First-principles data

phenacite (Be₂SiO₄), element: Si, hole: whole; DFT-r2SCAN; ΔE (1st peak − 1st inflection point): 0.5 eV